Computed values

As4MgSn2Zn [I-4, no. 82], Bi_Mg defect, 1 out of 5 by MS0 (remark: doubtful: it includes the strain energy of another functional's geometry) → substitution energy 3.00 eV
CuGaZr [Pnma, no. 62], Li_Cu defect, 1 out of 8 by DFT (PBEsol) → substitution energy 0.54 eV
stannite CdCu2S4Sn [I-42m, no. 121], Mo_Sn defect, 1 out of 5 by HSE06 hybrid DFT (remark: doubtful: it includes the strain energy of another functional's geometry) → substitution energy 0.49 eV
S4Se3TeZn8 [P3m1, no. 156], P_S defect (site 3 of 4), 1 out of 12 by r2SCAN meta-GGA → substitution energy 2.34 eV
C3MoSi2 [P63mc, no. 186], N_C defect (next to 3 Mo and 1 Si), 1 out of 24 by HSE06 hybrid DFT (remark: doubtful: it includes the strain energy of another functional's geometry) → substitution energy -1.31 eV
ordered Sn0.25Si0.25Ge0.5 [P3m1, no. 156], Bi_Ge defect (site 2 of 8), 1 out of 24 by r2SCAN meta-GGA → substitution energy 1.28 eV
AgIn5 [P4/mmm, no. 123], Mg_In defect (site 3 of 3), 1 out of 20 by DFT (PBEsol) → substitution energy -0.44 eV
B6C [R-3m, no. 166], As_C defect, 1 out of 8 by r2SCAN meta-GGA → substitution energy 0.21 eV